DFT results

## RuSeTe (P2_1/c)
BLYP results
calculated widest gap in the density of states around E_F: 0.525 eV
calculated E_LUMO − E_HOMO: 0.525 eV